With r2SCAN+U, we obtain for Ni1 O5 Si1 Ti1 (C2/m) a volume of 11.9 Å³ per atom.